1. WRuO4 (space group P-421m): PBEsol (remark: doubtful: the gap is so narrow that the bands may be crossed or inverted) calculated smallest direct gap 0.112 eV